CaCu₄P₂ (#166) by PBEsol -> DOS within ~0.2 eV of E_F 0.214 states/eV per atom, G_Hill 35.94 GPa, E_Hill 96.77 GPa, stiffness matrix element C11 204.1 GPa, stiffness matrix element C12 97.14 GPa, stiffness matrix element C13 54.63 GPa
MgHgS₂ (#8) by PBEsol (remark: doubtful) -> mean high-frequency relative permittivity 6.381, isotropically averaged refractive index n(λ → ∞) 2.526